Formula, System, Functional, Remark, "Binding energy (positive = bound) relative to interstitial H located 6.5 Å into the Si, with the Fermi level at the Si valence band maximum [eV]", Binding energy relative to interstitial H at a depth of 6.5 Å in the Si (positive if bound) with the Fermi level at Si midgap [eV], "BE vs. interstitial H at depth 6.5 Å in Si (E_F at Si CB edge, positive = bound) [eV]"
Si dangling bond (backed by two Si and one O) with added H near the interface of HfO2/SiO2 on Si(001), "0.6 Å into the Si from interface 1, the upper (001) face of Si against SiO2", r²SCAN, one site in one model; a lower structure may be missing; the same calculation in HSE06 missed its lab check, 2.12, 2.62, 2.61